First-principles data

Calculations on a Tc atom occupying a Sn lattice site in cassiterite (SnO2) (charge 0, spin 3/2, about D2h symmetry, nucleus: Sn with 6 O at 2.06 to 2.07 Å, 3.71 Å from the atom with the most spin, mean of 4 alike, the higher in isotropic coupling's size of 2 such) with HSE yield a net spin on the atom (in its Voronoi cell) of 0.003 electrons, a net s spin on the atom (in its PAW sphere) of 0.002 electrons, a net p spin on the atom (in its PAW sphere) of 0.001 electrons and a net d spin on the atom (in its PAW sphere) of 0.001 electrons.
With DD-PBE0 on HSE06 geometries, we obtain for a pair made of a N monovacancy and an Al atom occupying a B lattice site in h-BN (P63/mmc) (at the measured lattice, charge 0, spin 1/2, about C2 symmetry, nucleus: N with 3 B at 1.43 to 1.46 Å, 1.43 Å from the atom with the most spin, mean of 2 alike) an isotropic ¹⁴N hyperfine coupling a of 1.91 MHz, an axial ¹⁴N hyperfine coupling b (A∥ = a + 2b) of 0.84 MHz, a quadrupole coupling eQVzz/h of ¹⁴N of -0.42 MHz and a net spin on the atom (in its Voronoi cell) of 0.004 electrons.
With HISS, we obtain for an Os atom occupying a Ga lattice site in β-Ga2O3 (6-coordinate Ga site, mean Ga–O bond length 2.00 Å, spin-only moments 3 μB (charge +2) and 2 μB (charge +1)) (remark: such values missed their lab check) a relaxation energy (charge +2, from the geometry of charge +1) of 0.94 eV, a Huang Rhys factor (charge +2, from the geometry of charge +1) of 17, an effective phonon energy (charge +2, along the +2/+1 configuration coordinate) of 48 meV, a relaxation energy (charge +1, from the geometry of charge +2) of 0.97 eV, a Huang Rhys factor (charge +1, from the geometry of charge +2) of 17 and an effective phonon energy (charge +1, along the +2/+1 configuration coordinate) of 49 meV.
With r²SCAN+rVV10, we obtain for a surface O atom (bonded to Cu, and to C and Al of the adsorbate; 1.1 Å above the adsorbate-free surface's top heavy atom) beside reacted AlMe2Cl (split into CH3AlCl (on Cu and O) and CH3O (with O from the slab, with no bond to the surface)) on bare Cu2O(111) surface (at a coverage of 0.81/nm²) (remark: another termination may be more stable; the surface is metastable, as it has a lower form; other products may be lower) a bond length O-Cu of 1.90 Å, a bond length O-C (to the adsorbate) of 1.44 Å and a bond length O-Al (to the adsorbate) of 1.79 Å.
Calculations on ScI3 on Al/Sc-terminated Al3Sc(111) with 8.6 preadsorbed CH3 per nm² (lateral cell area: 1.16 nm²) with optB88-vdW//rev-vdW-DF2 (remark: the same calculation in rev-vdW-DF2 missed its lab check on clean surfaces; it binds differently on the clean surface) yield a change in adsorption energy from the clean surface (positive if weaker) of 1.94 eV.
With LC-ωPBE, we obtain for near-interface oxygen vacancy in a-Al2O3/a-SiO2 (0.9 Å into the amorphous SiO2 from interface 1, total charge 0, reaction: Si-Si + a free H atom → Si• + H-Si, or a bridge of H) (remark: one path at one site in one model; the reactants have a lower arrangement; not checked against measurements) an energy of the initial state relative to the neutral site alone and a free H atom of 0.02 eV.
With r²SCAN+rVV10, we obtain for a C atom (bonded to H, 2 C and Hf, and to Ru of the surface) of intact adsorbed HfCp2Cl2 on pristine Ru(0001) (at a coverage of 0.99/nm²) (remark: partly dissociated, with a bond stretched by over 18%) a shortest bond length C-C of 1.49 Å, a longest bond length C-C of 1.50 Å, a bond length C-Ru (to the surface) of 2.21 Å and a height above the adsorbate-free surface's top heavy atom of 2.2 Å.
With PBE0-D3(BJ) on r²SCAN+rVV10 geometries, we obtain for the reaction Si-O + HF → Si-F + H-O of one molecule with one Si-O bond in Na2Si2O5 in non-crystalline form (attack on Si with 4 O ligands, at one bond of length 1.57 Å selected for a low TS, leaving O attached to 1 Si and 3 Na at 94°, 99° and 127° relative to the bond) (remark: a learned potential made the glass) a calculated gap of the cell at Γ (before the molecule comes) of 6.00 eV and a calculated gap of the cell at Γ (with the molecule beside it, before it reacts) of 6.00 eV.
With PBEsol on r²SCAN geometries, we obtain for a primary knock-on arsenic atom in aluminum arsenide AlAs (F-43m) (struck atom bonded to 4 Al, 17.2 eV transferred, single event, 144 atoms per cell, 0 K, initial momentum along [0.17 -1 0.01], 48° off the direction to a bonded atom, Al lying 4.4 Å downrange at a lateral offset of 1.6 Å) (remark: not checked against measurements) a potential energy over the perfect crystal's (at the trajectory's highest frame) of 11.40 eV.
Calculations on Ga on Al's site next to Si on Al's site in alpha-Al2O3 (R-3c) (charge +1, atom: Ga with 6 O at 1.88 to 2.18 Å, part of the defect) with r²SCAN ΔSCF (remark: such values missed their lab check, which had only other elements) yield a core-level Ga 2p binding-energy shift (relative to Ga on Al's site at charge 0) of 0.45 eV, an initial-state part of the Ga 2p shift (relative to Ga on Al's site at charge 0) of 0.46 eV and a final-state (screening) part of the Ga 2p shift (relative to Ga on Al's site at charge 0) of -0.01 eV.
Calculations on vacancy-mediated Ca diffusion in tantalum aluminum carbide Ta2AlC (P63/mmc) (initial configuration Ca on Al site plus V(Al), ground-state pair has Ca shifted to the Ta site) with r²SCAN (remark: not checked against measurements; the host rearranges differently round the pair and the lone vacancy) yield a solute-vacancy binding energy (positive if they attract) of 0.16 eV.
Calculations on the aqueous cleavage of the Si-O bond of Si(OH)3-OH by acetic acid (explicit solvation by 3 further H2O, 1 mol dm⁻³ etchant, by an associative mechanism) with PBE0-D3(BJ)/SMD//B3LYP-D4 (remark: this method missed its lab check; no saddle was found, so a constrained structure stands in for it) yield a Gibbs energy of the first transition state relative to the separated reactants (Si-O forms, 25 °C) of 62.8 kJ/mol.
With optB88-vdW//rev-vdW-DF2, we obtain for the reaction Sc(acac)3(g) + SiH3CH3(g) → ScSi(s) + 9/4 CH3C(O)CHCCH2(g) + 15/4 CO(g) + 19/4 H2(g) + CH4(g) (acac: acetylacetonate) (remark: this method missed its lab check, putting depositions too far uphill) an electronic reaction energy of 14.46 eV, a reaction free energy with each gas at 1 bar (200 °C) of 6.34 eV, a reaction free energy with each gas at 1 bar (300 °C) of 4.91 eV and a reaction free energy with each gas at 1 bar (400 °C) of 3.47 eV.
With r²SCAN, we obtain for an O atom (bonded to 1 In and 2 Ga; 3.78 Å from the defect) at interstitial H (charge +1; as a hydroxyl; nearest metals In at 2.5 Å, Ga at 2.5 Å, Ga at 2.7 Å, Ga at 3.1 Å and Ga at 3.1 Å) in amorphous ternary oxide containing indium and gallium in a mole ratio of 1 to 1 (remark: not checked against measurements; a learned potential made the glass; includes a lasting rearrangement of the glass; without the cell's charged background, about 0.2 eV higher per unit of positive charge; with the core hole its sign may differ) an initial-state O 1s binding-energy shift (relative to its element's mean in the defect-free film) of 0.23 eV and an initial-state O 1s binding-energy shift (relative to the same atom without the defect) of 0.01 eV.
With r²SCAN+rVV10, we obtain for the reaction Hf-O + HBr → Hf-Br + H-O of one molecule with one Hf-O bond in HfSiO4 in non-crystalline form (in the product state for one representative 2.17 Å Hf–O bond, attacked Hf initially coordinated by 6 O, leaving O by 3 Hf at 104° and 121° to that bond) (remark: a learned potential made the glass; other bonds change too; the molecule falls apart with no barrier) a distance from the attacked Hf to the leaving O of 2.69 Å, a distance from the attacked Hf to the molecule's Br of 2.89 Å, a distance from the molecule's Br to the transferred H of 2.05 Å and a distance from the leaving O to the transferred H of 0.99 Å.
With RPBE on r²SCAN geometries, we obtain for an Os atom occupying a Ti lattice site in Ru-Ti compound RuTi (Pm-3m) (element-rich limits at μi = μi(pure element) or where a vacancy formation energy reaches zero, other compounds neglected) (remark: not checked against measurements; may not be converged with the cell's size) a solution energy (Ru-rich, Os from bulk Os) of 1.34 eV and a solution energy (Ti-rich, Os from bulk Os) of 2.82 eV.
Calculations on Cl on O's site in monoclinic ZrO2 (P21/c) (charge +3, on the O site with 3 Zr at 2.05 to 2.16 Å, atom: Cl with 2 O at 1.80 to 2.10 Å and 5 Zr at 2.50 to 3.30 Å, part of the defect) with PBEsol ΔSCF on r²SCAN geometries (remark: such values missed their lab check, which had only other elements; metastable, as the same atoms form a lower defect) yield a core-level Cl 2p binding-energy shift (relative to Cl on O's site at charge +1) of 2.09 eV.
With HSE, we obtain for a pair made of F in an interstitial position and a W atom occupying an In lattice site in indium gallium zinc oxide InGaZnO4 (P2/m) (Ga and Zn ordered in rows, charge +1, spin 1/2, on the In site with 6 O at a mean 2.19 Å, about Cs symmetry, nucleus: W with 6 O at 1.74 to 2.08 Å, part of the defect and with the most spin) (remark: transition-metal guests' couplings missed their lab check; sensitive to the k-mesh; the orbital term is left out, and may be large; the isotropic part lacks core polarization; in a test radical the isotropic part was over 25% off the all-electron value) an axial ¹⁸³W hyperfine coupling b (A∥ = a + 2b) of -34.1 MHz.
Calculations on antipolar orthorhombic Pbca ZrO2 with an indium cation fraction of 6.25% and a compensating oxygen-vacancy concentration of 1.56% of O sites (epitaxial constraint: polar phase (111), biaxial strain 0%, orientation of lowest energy for this phase, 1 SQS, Zr30In2O63) with LDA (remark: not checked against measurements) yield an energy relative to the polar Pca21 film of -10.4 meV per formula unit.
Calculations on Ta on Fe's site at the 1/2⟨111⟩ edge dislocation in Fe (Im-3m) (Burgers vector 1/2⟨111⟩, line along ⟨112⟩, glide plane (110), one defect per 7.0 Å of line) with RPBE (remark: functionals differ widely in iron) yield a Hirshfeld moment of Ta (at the core) of 0.69 μB.
With PBE0-D3(BJ)/SMD//B3LYP-D4, we obtain for the aqueous-phase reaction of H2O2 with the titanium silicate model cluster Ti(OH)3–OSi(OH)3 that breaks the Ti–O bond but preserves the O–O bond (3 additional explicit H₂O, etchant at 1 mol L⁻¹, path starting with binding of the new group at the metal center) (remark: this method missed its lab check; includes the metal's uptake of water; the metal may hold too few waters; forms with a further bridge, which can be much lower, were left out) a Gibbs energy of the reactant complex relative to the separated reactants (25 °C) of 0.4 kJ/mol, a Gibbs energy of the first transition state relative to the separated reactants (Ti-O forms, 25 °C) of 9.0 kJ/mol, a Gibbs energy of the first intermediate relative to the separated reactants (with the bond whole and a new group other than water on the metal, 25 °C) of 3.1 kJ/mol, a Gibbs energy of the second transition state relative to the separated reactants (H transfer, 25 °C) of 21.1 kJ/mol, a Gibbs energy of the second intermediate relative to the separated reactants (with the bond whole and a new group other than water on the metal, 25 °C) of -14.0 kJ/mol and a Gibbs energy of the third transition state relative to the separated reactants (H transfer, 25 °C) of -7.9 kJ/mol.
Calculations on cyclo[C(CHCH3)CHCHCHCH] adsorbed on Al-terminated Ni2Al3(10-11) with rev-vdW-DF2 yield a shortest bond from adsorbate C to surface Al of 2.11 Å and a longest C-C bond length within the adsorbate of 1.52 Å.
With r²SCAN ΔSCF, we obtain for a Zn atom (with a share of the trapped electrons; neighbours O at 1.95, 1.98 and 2.08 Å; nearest metal Ga at 2.37 Å; 4.7 Å from the defect) at an O vacancy holding one H (charge -1; as H on metal; the missing O was bonded to 1 Ga and 2 Zn; nearest metals Zn at 1.5 Å, Zn at 2.1 Å, Ga at 2.7 Å, Ga at 2.9 Å and Ga at 3.4 Å) in amorphous ternary oxide containing gallium and zinc in a mole ratio of 1 to 1 (remark: not checked against measurements; a learned potential made the glass; metals trap two of the electrons; without the cell's charged background, about 0.2 eV higher per unit of positive charge) a core-level Zn 2p binding-energy shift (relative to its element's mean in the defect-free film) of -0.58 eV.
Calculations on the etch step (*O)3SiF + HF(g) + H2O(g) → (*O)2SiF2 + *OH + H2O(g) (HF breaking the Si-O back bond, with H2O as the proton's relay; biaxially strained by +4%) on α-cristobalite SiO2(101) with a single-silanol density of 4.9 × 10^14 cm⁻² (A = 1.76 nm² per surface cell) with RPBE//r²SCAN+rVV10 (remark: r2SCAN+rVV10 missed its lab check on barriers) yield an activation barrier (from the adsorbed state) of 1.62 eV, a transition-state energy (relative to the separated reactants) of 0.85 eV, a reverse barrier (from the adsorbed products) of 0.78 eV and an overall barrier (largest rise from any state to a later one, desorption included) of 1.62 eV.